Calculated properties

Crystal & Symmetry & Case & Theory & Result \\
\hline
In3GaSe3S & R3m, rhombohedral & under an applied pressure of 2 GPa & HSE06+D3(BJ) & calculated band gap 1.3 eV \\
NbMo7 & Cmmm, orthorhombic & - & hybrid DFT (HSE06) & density of states within about 0.2 eV of the Fermi level 0.446 states/eV per atom \\
VRh3Ga2 & P4/mmm, tetragonal & - & PET-OMat-S (machine-learned potential) & lowest optical phonon at the zone centre (negative if imaginary) 84.83 cm⁻¹ \\
Na2SeO4 & I-42m, tetragonal & lattice parameters set to Na2TeO4 values & DFT (PBEsol) & static permittivity 5 \\